Computed values

| formula | space group | system | functional | remark | result |
|---|---|---|---|---|---|
| Al1 Hg1 Ir1 Ti1 | F-43m | - | PET-OMat-S (machine-learned potential) | without LO-TO splitting | ω_max(Γ) 237 cm⁻¹ |
| Ti4NiAl | I422 | - | PBEsol | - | V/N 15 Å³/atom |
| Li7 O6 Ta1 | R3 | -2.4% biaxial strain in the (0001) plane | PET-OMat-S+D3(BJ) (machine-learned potential) | - | strain energy per atom 6.624 meV per atom; average of the two in-plane principal stresses (tension taken as positive) -5.068 GPa |
| Hf4 N3 O1 | Cmmm | - | HSE06 | - | ΔE_f -1.9 eV atom⁻¹ |
| As1 La1 O6 Pt1 | P312 | on the lattice of LaPtSbO6 | PBEsol | - | lowest Γ-point phonon frequency excluding acoustic modes (imaginary reported as negative) 100.2 cm⁻¹; average high-frequency dielectric constant 5.332; isotropically averaged refractive index n(λ → ∞) 2.309; optical anisotropy Δn (n_e − n_o) -0.341 |
| CsKTe | F-43m | - | PBEsol | - | maximum zone-centre phonon frequency ω_max of the modelled cell 98.58 cm⁻¹ |
| As1 Ba1 Ga1 | P3m1 | - | PET-OMAD-S (machine-learned potential) | - | K_0 43 GPa |
| FeRh2In | P4/mmm | at 6 GPa | SCAN | - | DOS within ~0.2 eV of E_F 0.568 states/eV per atom; mean magnitude of the group velocity on the Fermi surface 3.396 10⁵ m/s; electron spin polarization in an energy window around E_F -43.54 %; max. atomic spin moment m_s 3.372 μB |